DFT results

Calculations on a vacancy–carbon defect pair (Va_O–C_O) in monoclinic O2Zr (charge -1, spin 1/2, on the O site with 4 Zr at a mean 2.21 Å and the O site with 3 Zr at a mean 2.09 Å, about C1 symmetry, nucleus: Zr with 5 O at 2.11 to 2.20 Å and 1 C at 2.12 Å, 4.15 Å from the atom with the most spin) with DFT-HSE06 (remark: hardly checked against measurements for such a metal; much of the isotropic part may be the PAW potential's error; the isotropic part is numerically unsure by about 3 MHz; the orbital term is left out, and may be large; the isotropic part lacks core polarization) yield a zirconium-91 principal hyperfine coupling (smallest in magnitude) of 2.24 MHz, an A(⁹¹Zr) principal value (middle in magnitude) of -4.30 MHz and a zirconium-91 principal hyperfine coupling (largest in magnitude) of -16.5 MHz.
With DFT-HSE06, we obtain for titanium incorporated on the hafnium sublattice (Ti_Hf) in HfO4Zr [#7] (polar orthorhombic phase, Hf and Zr in alternate (001) planes, charge +1, spin 1/2, about C1 symmetry, nucleus: Zr with 7 O at 2.03 to 2.29 Å, 2.29 Å from the atom with the most spin) (remark: hardly checked against measurements for such a metal; a lower, rearranged state exists; the isotropic part is numerically unsure by about 3 MHz; the isotropic part lacks core polarization) a zirconium-91 principal hyperfine coupling (smallest in magnitude) of 2.90 MHz, an A(⁹¹Zr) principal value (middle in magnitude) of 4.69 MHz and a zirconium-91 principal hyperfine coupling (largest in magnitude) of 4.99 MHz.